Computed values

At the TM level, substitutional antimony on the palladium site in cubic InPd3 (Pm-3m, no. 221) (on 1 of 24 sublattice sites) shows a D(E) averaged from about 0.4 eV below to about 0.4 eV above EF of 0.474 states/eV per atom.
According to PBEsol, Mg4MnPd5 (P4/mmm) (remark: not the ground state; without LO-TO splitting) has an ω_max(Γ) of 303 cm⁻¹.
According to PBEsol, the (100) face of orthorhombic Ag2CaSiSe4 (I222, no. 23) (3.5 Å thick film) has a valence band maximum below the vacuum level of 5.75 eV.
At the HSE06+D3(BJ) level, Zr2IBr5 (Amm2) shows a calculated largest gap near EF of 1.262 eV and a calculated energy separation between the highest filled and lowest empty states of 0.922 eV.
At the PBEsol level, the (110) face of orthorhombic Sn2Au2CuAg (Cmme, no. 67) (8.0 Å thick film) shows a surface energy σ of 0.71 J/m^2.
At the r²SCAN0 level, substitutional nitrogen on the oxygen site (5-fold site) in orthorhombic TiSrO3 (Imma, no. 74) (x_N = 16.7%) (remark: doubtful) shows a net spin magnetisation per cell of 1 μ_B.
According to LDA, the (11-20) face of trigonal Cd2KCsP2 (P-3m1, no. 164) (4.4 Å thick film) has a valence band maximum below the vacuum level of 2.40 eV.
At the HSE06 level, neutral antisite sulfur on the tellurium sublattice (next to 1 Cd and 3 Zn) in orthorhombic Zn3CdSTe3 (Pmm2, no. 25) (32-atom host supercell, chemical potentials taken from the elemental phases) (remark: doubtful: it includes the strain energy of another functional's geometry) shows a formation energy of -0.53 eV.
At the HSE06 level, the (10-10) face of rhombohedral GaPdO2 (R-3m, no. 166) (8.4 Å thick film) (remark: doubtful: it includes the strain energy of another functional's geometry) shows a surface energy σ of 1.91 J/m^2.
According to vdW-DF3-opt2, substitutional tin on the silicon site (site 5 of 5) in trigonal NiCo2HfSi5 (P3m1, no. 156) (on 1 of 20 sublattice sites) has a D(E) averaged from about 0.4 eV below to about 0.4 eV above EF of 0.386 states/eV per atom.
According to r²SCAN+D4, a two-dimensional (2D) nanosheet of 4H-CdBr2 (4-layer stack) has an electron affinity (EA) of 4.04 eV.
According to r2SCAN, substitutional indium on the zinc site in trigonal ZnMg2As2 (P3m1, no. 156) (on 1 of 6 sublattice sites) has a calculated largest gap near EF of 0.776 eV and a calculated energy separation between the highest filled and lowest empty states of 0.000 eV.
At the r2SCAN level, a slab model of the (110) surface of Ru2WSi (~8 Å thick, indexed on the ordered crystal's axes, outermost Ru replaced by Fe) shows a magnetic moment of 0.46 Bohr magnetons per atom.
According to PBEsol, trigonal Al2LaGe2 (P-3m1, no. 164) has a D(E) averaged from about 0.4 eV below to about 0.4 eV above EF of 0.369 states/eV per atom.
According to PBEsol, orthorhombic SnAu2BaSe4 (I222, no. 23) has a hole effective mass (harmonic mean over directions) of 0.396 m_0.
According to r2SCAN, neutral interstitial hydrogen in trigonal CuYSe2 (P3m1, no. 156) (calculated in a cell of 36 atoms) has a maximum host-atom displacement of 0.150 angstrom.
According to PBEsol, a (110) film of Co4Ni (about 8 Å thick ({210} on the underlying cubic axes), with Ru for the outermost Co) has a magnetic moment of 1.37 Bohr magnetons per atom.
According to r2SCAN, Cd substituting for Mg in Mg2AuAg (P4/mmm) (1 in 16) has an a-axis length of 4.567 angstrom, a lattice parameter c of 3.408 angstrom, an average nearest-neighbor distance at the 8-coordinate dopant site of 2.892 angstrom and a ΔV/V (per-atom volumes) of 0.366 %.
According to r2SCAN, the (010) face of orthorhombic PtPdRb2O4 (Amm2, no. 38) (4.9 Å thick film) has a D(E) averaged from about 0.2 eV below to about 0.2 eV above EF of 0.716 states/eV per atom.
According to PBEsol, hexagonal Ga2Ni4TiSc (P-6m2, no. 187) has a D(E) averaged from about 0.4 eV below to about 0.4 eV above EF of 0.692 states/eV per atom.
At the r2SCAN level, Al substituting for Zn (next to 4 Ca and 4 Sr) in SrCa3Zn2 (P4mm) (1 in 8) shows a D(E) averaged from about 0.4 eV below to about 0.4 eV above EF of 0.765 states/eV per atom.
According to HSE06, Ca substituting for Sr in Sr2Mg4SnGe3 (C222) (1 in 6) (remark: doubtful) has a D(E) averaged from about 0.4 eV below to about 0.4 eV above EF of 0.145 states/eV per atom.
At the PET-OMAD-S (machine-learned potential) level, triclinic In2Ba4Te3Se5 (P1, no. 1) shows a θD from elastic constants of 156.8 K.
According to PBEsol, tetragonal MgCaBa6 (I4/mmm, no. 139) has an elastic stiffness constant C33 of 9.25 GPa, an elastic stiffness constant C44 of 11.72 GPa, a Poisson's ratio νH in the Hill approximation of 0.257, a longitudinal acoustic velocity (polycrystalline average) of 2.168 km/s, a transverse elastic wave velocity in the polycrystal of 1.240 km/s and a θD from elastic constants of 110.7 K.
According to SevenNet-0 (machine-learned potential), the (100) face of tetragonal CuGdOSe (P4/nmm, no. 129) (7.8 Å thick film) has a surface energy σ of 0.76 J/m^2.
At the N12 level, orthorhombic CdZn7Cs2P2As4 (Fmm2, no. 42) shows an atomic volume of 22.4 A^3/atom.
According to HSE06, a sheet of FeNiSe4 (C2/m) (1 layer) has a magnetic moment of 0.34 Bohr magnetons per atom.
According to r²SCAN+SOC, substitutional magnesium on the strontium site in triclinic Ca4Sr4Ba5 (P-1, no. 2) (on 1 of 8 sublattice sites) (remark: doubtful: it includes the strain energy of another functional's geometry) has a ΔE_sub of 0.20 eV.
At the PBEsol level, the (110) face of Heusler GaMnCo2 (Fm-3m, no. 225) (6.0 Å thick film) shows a work function φ of 4.74 eV.
According to HSE06, a neutral yttrium monovacancy in a sheet of YFBr2 (36-atom host supercell, chemical potentials taken from the elemental phases) has a formation energy of 12.90 eV.
According to r2SCAN, orthorhombic Pt3Pd3FeCr (Amm2, no. 38) has an atomic volume of 14.7 A^3/atom.
At the HISS level, the (100) surface of V8N (P42/mnm) (12.9 Å film) shows a D(E) averaged from about 0.2 eV below to about 0.2 eV above EF of 0.664 states/eV per atom.